Computed values

Task: estimate the derived from HSE06, and from the study of self-trapping (r2SCAN+rVV10, with the carrier's self-interaction removed), with any spin-orbit correction result for Sb2O5Se (Aem2).
Answer: calculated energy gap, corrected for any spin-orbit coupling, minus the depth of the self-trapped electron state below the CBM 0.74 eV

Task: estimate the r2SCAN+U result for trirutile-type nickel tantalate.
Answer: calculated minimum direct band gap 3.46 eV and calculated fundamental gap including spin–orbit effects 3.37 eV

Q: What does HSE06 with spin-orbit coupling give for BiIn7Rb2 (P4mm)?
A: The calculated band gap Eg is 0.0 eV.

Q: What does DFT-r2SCAN give for CrAu7 (Fm-3m)?
A: The ρ_calc is 17.14 g/cm³, the formation energy ΔEcp relative to the most competing phases is 29 meV per atom, the cohesion energy is 3.45 eV per atom and the density of states at the Fermi level is 0.25 per eV per atom.

Q: What does DFT-HSE06 give for RuZnLaSr3O8 (Amm2)?
A: The calculated band gap Eg is 2.5 eV.

Task: estimate the DFT-r2SCAN result for a (101)-oriented surface of Sn3GeO5 (P21).
Answer: IP 5.2 eV

Q: What does DFT-r2SCAN give for Ag3Li (Pm-3m)?
A: The net magnetization is 0.0 Bohr magnetons per atom.

Q: What does r2SCAN+rVV10 give for CuGeSiP3 (Cm)?
A: The ρ_calc is 3.88 g/cm³, the formation energy ΔEcp relative to the most competing phases is 6 meV per atom, the cohesion energy is 4.14 eV per atom and the density of states at the Fermi level is 0.04 per eV per atom.

Q: What does DFT-r2SCAN give for Ba24TiMo7O48 (P1)?
A: The mean atomic volume is 16 Å³ per atom.

Task: estimate the r2SCAN+rVV10 result for Ba2Sr6Ag (Fm-3m).
Answer: net magnetization 0.0 Bohr magnetons per atom

Q: What does DFT-r2SCAN give for AlGaN2 (Pna21)?
A: The ρ_calc is 4.75 g/cm³, the formation energy ΔEcp relative to the most competing phases is 2 meV per atom and the cohesion energy is 5.13 eV per atom.

Task: estimate the r2SCAN+rVV10 result for rhombohedral lanthanum aluminum oxide.
Answer: G 113 GPa and elastic modulus 287 GPa

Q: What does G₀W₀@r2SCAN, before the exciton give for CeHf7O16 (P1)?
A: The calculated fundamental gap from G0W0 without electron–hole interaction is 4.93 eV.

Q: What does DFT-r2SCAN give for a (100)-oriented surface of Tl2TeS3 (Pnma)?
A: The surface energy σ is 0.1 J m⁻².

Task: estimate the DFT-r2SCAN result for C at an interstitial site in θ-copper dialuminide.
Answer: relaxation volume Ω_rel of an interstitial carbon atom 7.6 Å³ and net spin moment change of the simulation cell after inserting one carbon atom 0.00 μ_B

Q: What does DFT-r2SCAN give for rhombohedral barium bismuth oxide?
A: The ρ_calc is 7.89 g/cm³ and the cohesion energy is 4.54 eV per atom.
In the lab, BaBiO3 (orthorhombic) shows a density of 7.88 g/cm³.

Task: estimate the r2SCANh result for MgZn15Ge16As8P24 (P1).
Answer: calculated band gap Eg 1.9 eV

Task: estimate the DFT-r2SCAN result for AuBiO2 (C2/c).
Answer: ρ_calc 9.51 g/cm³, formation energy ΔEcp relative to the most competing phases 97 meV per atom and cohesion energy 3.62 eV per atom

Task: estimate the RPBE result for a (001)-oriented surface of GaFe14Mn (Cmmm).
Answer: O adsorption energy (RPBE) -0.719 eV

Q: What does DFT-r2SCAN give for Co5CrTi6 (Cmmm)?
A: The formation energy per atom is -0.3 eV per atom.

Task: estimate the DFT-r2SCAN result for Ga2Ca2GeO7 (P21).
Answer: ε∞ (r2SCAN) 3.15

Task: estimate the DFT-r2SCAN result for GaCo5 (C2/m).
Answer: G 77 GPa and elastic modulus 203 GPa

Q: What does DFT-r2SCAN give for IrCu2O5 (C2/c)?
A: The bulk modulus is 157 GPa.

Task: estimate the DFT-r2SCAN result for rhodium monogermanide (Pnma).
Answer: elongation of the Wulff polyhedron 1.05, flatness of the Wulff polyhedron 1.19, dominant facet family's share of the equilibrium crystal shape (ECS) area 33 %, area-weighted mean surface energy from the Wulff construction 1.518 J m⁻², formation energy E_f of 5 nm NPs -0.375 eV per atom and equilibrium crystal shape (ECS) sphericity Ψ 0.94